DFT results

DFT-PBEsol run on wurtzite BeO (P63mc, no. 186), shear strain of +3.6% between the [11-20] and [0001] directions (remark: without LO-TO splitting) finished: top zone-centre optical mode = 873 1/cm [experiment: unstrained BeO (bromellite, P63mc): highest zone-centre phonon = 1097 cm⁻¹ (Raman)]
DFT-r2SCAN run on TaIr2Cu (I4/mmm), +1.6% biaxial strain in the (001) plane, other dimensions held (remark: without LO-TO splitting) finished: top zone-centre optical mode = 190 1/cm
DFT-r2SCAN run on Zr2AlN3 (Immm, no. 71) (remark: without LO-TO splitting) finished: top zone-centre optical mode = 652 1/cm
DFT-PBEsol run on In6P4SbAs (Cm, no. 8), +1.5% equibiaxial strain in (010) (remark: without LO-TO splitting) finished: top zone-centre optical mode = 308 1/cm
DFT-r2SCAN run on AuZnGe (F-43m) (remark: without LO-TO splitting) finished: top zone-centre optical mode = 153 1/cm
PET-OMAD-S+D3(BJ) (machine-learned potential) run on ScBrI2 (Cm, no. 8) (remark: without LO-TO splitting) finished: top zone-centre optical mode = 334 1/cm
DFT-r2SCAN run on stannite Cu2CdSiTe4 (I-42m), +3% biaxial strain in the (110) plane, other dimensions held (remark: without LO-TO splitting) finished: top zone-centre optical mode = 326 1/cm
DFT-r2SCAN run on Cs2CdHgSb2 (P-6m2, no. 187) (remark: without LO-TO splitting) finished: top zone-centre optical mode = 155 1/cm